Computed values

Formula & Space group & Functional & V/N [Å^3/atom] \\
\hline
Na2ScCrS4 & P2/m, monoclinic & DFT-r2SCAN & 19.0 \\